Simulation summary

Ti5Ge3 (space group P63/mcm), Hf substituting for Ti (8-fold site), 1 in 20 / PET-OMat-S (machine-learned potential) / substitution energy E_sub: 0.5 eV
Mg3S2Se (space group C2/m, monoclinic), Br incorporated on the S sublattice, under +2% of biaxial strain in the (11-20) plane ({110} on the underlying cubic axes), 1 in 8 / MACE-MPA-0 (machine-learned potential) / substitution energy E_sub: 1.0 eV
Al2GaN3 (space group P3m1), Cd substituting for Al (site 1 of 4), 1 in 16 / SevenNet-l3i5 (machine-learned potential) / substitution energy E_sub: 5.5 eV
Zr5HfN6 (space group P2/m, monoclinic), O incorporated on the N sublattice (site 2 of 4), 1 in 12 / PBE (remark: doubtful: it includes the strain energy of another functional's geometry) / substitution energy E_sub: -1.3 eV